Computed values

Te in C2/m / SCAN / near-Fermi-level density of states (DOS, window half-width ≈ 0.4 eV) 0.516 states/eV per atom